Simulation summary

Within rigid-ion Morse (force field), monoclinic Ca2GeO4 (dicalcium germanate) in P21/c, monoclinic is found to have a compression modulus of 69 GPa.
Within SevenNet-0 (machine-learned potential), rhombohedral CdSnO3 (cadmium metastannate) in R32, rhombohedral is found to have a compression modulus of 144 GPa. In experiments on CdSnO3 (phase not stated), the bulk modulus is 185 GPa.
B4P2AsSb in Cm was studied in DFT-PBEsol, where its compression modulus equals 141 GPa.
trigonal ordered CdS0.75Se0.25 in P3m1, trigonal was studied in DFT-PBEsol, where its compression modulus equals 59 GPa.
cubic AsBr3Ca3 in Pm-3m, cubic (on the lattice of Ca3AsCl3) was studied in PET-MAD-S 1.6 (machine-learned potential), where its compression modulus equals 52 GPa.
Within PET-MAD-S 1.6 (machine-learned potential), rhombohedral AgHF2 (silver hydrogen fluoride) in R-3m, rhombohedral is found to have a compression modulus of 46 GPa.
InGa3Al2P6 in R3 was studied in PET-MAD-S 1.6+D3(BJ) (machine-learned potential), where its compression modulus equals 80 GPa.
tetragonal Ba2FeTaO6 (barium iron tantalate) in P4/mmm, tetragonal was studied in MACE-MPA-0 (machine-learned potential) (remark: not the ground state), where its compression modulus equals 141 GPa.
Within PBE+D3, hexagonal ordered AlSe0.5S0.5 in P-6m2, hexagonal is found to have a compression modulus of 33 GPa.
trigonal ordered Mg2Ge0.5Si0.5O4 in P3m1, trigonal was studied in MACE-MPA-0 (machine-learned potential), where its compression modulus equals 107 GPa.
Within PET-OMat-S (machine-learned potential), tetragonal MnPTa in P4/nmm, tetragonal is found to have a compression modulus of 216 GPa.
Within DFT-PBEsol, cubic PtRu3 in Pm-3m, cubic (on the lattice of Fe3Pt) is found to have a compression modulus of 540 GPa.